{"compound": "F-atom loss on electron ionization of gaseous MoF4(NH2) (products: MoF3(NH2)⁺ + F + 2 e⁻)", "method": "ωB97M-V//ωB97X-D3(BJ)", "remark": "not checked against measurements", "thermochemical threshold energy at 0 K [eV]": 12.78}
{"compound": "gas-phase dissociative ionization e⁻ + BCl3(NMe3) → BCl3⁺ + NMe3 + 2 e⁻", "method": "ωB97M-V//ωB97X-D3(BJ)", "remark": "not checked against measurements", "thermochemical threshold energy at 0 K [eV]": 12.75}
{"compound": "reaction Al(PH3)(g) + e⁻ → Al⁻(g) + PH3(g)", "method": "ωB97M-V//ωB97X-D3(BJ)", "remark": "not checked against measurements", "thermochemical threshold energy at 0 K [eV]": -0.08}
{"compound": "the gas-phase ion-pair formation e⁻ + ZnCl(NMe2) → Zn(NMe2)⁺ + Cl⁻ + e⁻", "method": "CCSD(T)//ωB97X-D3(BJ)", "remark": "not checked against measurements", "thermochemical threshold energy at 0 K [eV]": 8.52}
{"compound": "H-atom loss on electron ionization of gaseous AlHBr2 (products: AlBr2⁺ + H + 2 e⁻)", "method": "r2SCAN-D4//ωB97X-D3(BJ)", "remark": "not checked against measurements", "thermochemical threshold energy at 0 K [eV]": 10.99}
{"compound": "gas-phase ion-pair formation e⁻ + n-C3F7OCF=CF2 → CF2OCFCF2⁺ + C2F5⁻ + e⁻", "system": "parent molecule: perfluoro(propyl vinyl ether)", "method": "PBE0-D3(BJ)//ωB97X-D3(BJ)", "remark": "not checked against measurements", "thermochemical threshold energy at 0 K [eV]": 9.93}
{"compound": "gas-phase dissociative ionization e⁻ + ZnMe(SiH3) → Zn(SiH3)⁺ + CH3 + 2 e⁻", "method": "PBE0-D3(BJ)//ωB97X-D3(BJ)", "remark": "not checked against measurements", "thermochemical threshold energy at 0 K [eV]": 9.81}
{"compound": "the gas-phase ion-pair formation e⁻ + RuCl(OH) → RuCl⁺ + OH⁻ + e⁻", "method": "PBE0-D3(BJ)//ωB97X-D3(BJ)", "remark": "not checked against measurements", "thermochemical threshold energy at 0 K [eV]": 10.31}